Computed values

HISS gives the (010) surface of Mg5Rh6Bi [Cmmm] (13.2 Å film) (remark: doubtful: it includes the strain energy of another functional's geometry) a surface energy of 1.81 J/m². MACE-MPA-0 (machine-learned potential) gives As at the Sn position (As(Sn)) (4-fold site) in La2Rh4GaSn3 [C222] (1 out of 9) a substitution energy of -0.86 eV. GGA-PBEsol predicts that Cl at the I position (Cl(I)) (site 3 of 3) in Ba4PI5 [P-1] (1 out of 15) has a substitution energy of -0.90 eV. HSE gives CsHSe [P21/m] a shortest distance between two atoms of 1.469 Å. r²SCAN+SOC predicts that a neutral N vacancy (V(N)) in SrRh2B2N [I4/mmm] (relative to the pure elements, supercell of 30 atoms) has a formation energy of 1.54 eV. HSE predicts that a neutral Ge-on-Si antisite defect (Ge(Si)) in ordered LaRh2Ge1.5Si0.5 [P-4m2] (relative to the pure elements, supercell of 40 atoms) (remark: doubtful: it includes the strain energy of another functional's geometry) has a formation energy of 0.22 eV. HSE gives magnesium acetylide [C2/m] a volume of 12.1 Å³ per atom. EV93 gives the (010) MgPt2Si2 surface [C2/m] (film thickness 6.8 Å) a work function of 4.12 eV. r²SCAN+D3(BJ)-ATM gives the (001) surface of Al2VO5 [Cmcm] (14.3 Å film) a magnetic moment of 0.12 μB per atom. AM05 gives Au substituting for Hg in Mg2CdHgSe4 [I-42m] (1 in 4) (remark: doubtful: it includes the strain energy of another functional's geometry) a substitution energy of 1.44 eV. r²SCAN predicts that V12Ga2NiPd [Fm-3] has a magnetic moment of 0.32 μB per atom. r²SCAN gives a neutral Mg vacancy (V(Mg)) (next to 8 Mg, 2 Sr and 2 Zn) in SrMg4Zn [Pmma] (calculated in a cell of 24 atoms) a mean outward shift of the defect site's first shell of neighbours of -0.016 Å and a largest shift of a host atom of 0.144 Å. M06-SX predicts that Si2CN4 [Aea2] has a calculated widest gap near the Fermi level of 6.335 eV and a calculated gap between filled and empty levels of 6.335 eV. r²SCAN predicts that the (100) Rb2NbO3F surface [I4mm] (film thickness 6.0 Å) has an ionization energy of 4.18 eV. optB88-vdW gives a slab model of the (110) surface of Zr2TiCu (approximately 11 Å thick, with Ag on the outermost Cu sites) a work function of 4.17 eV. PBEsol+DMFT gives Zn substituting for Mg in MgMnSn [P4/nmm] (1 in 8) a largest lasting moment of a d shell in the paramagnet of 3.442 μB and a largest instantaneous moment of a d shell of 3.595 μB. HSE gives the (100) SrMgZnGe2 surface [I-4m2] (film thickness 10.9 Å) a work function of 3.52 eV. GGA-PBEsol predicts that a neutral Ti vacancy in YTi2Rh2 [I4/mmm] (25-atom cell) has a density of states within about 0.4 eV of the Fermi level of 0.925 states/eV per atom. GGA-PBEsol predicts that a neutral Zn-on-Cr antisite defect (Zn(Cr)) in BaZnCr2O8 [R-3] (relative to the pure elements, supercell of 36 atoms) has a formation energy of 9.90 eV. r²SCAN+D3(BJ) predicts that V4GaC3 [P63/mmc] has a density of states within about 0.4 eV of the Fermi level of 0.401 states/eV per atom. HSEsol predicts that Ta2CrCo [P4/mmm] has a calculated band gap of 0.00 eV. HSE gives the (101) surface of V5Si3 [I4/mcm] (10.4 Å film) (remark: doubtful: it includes the strain energy of another functional's geometry) a surface energy of 2.48 J/m². HSE predicts that Au at the Cu position (Au(Cu)) in CuAsO4 [I-4] (1 out of 4) (remark: doubtful) has a calculated widest gap near the Fermi level of 2.188 eV. BLYP predicts that neutral interstitial Si (Si(i)) in Co3Al3Si [R-3m] (relative to the pure elements, supercell of 28 atoms) (remark: doubtful: it includes the strain energy of another functional's geometry) has a formation energy of 1.09 eV.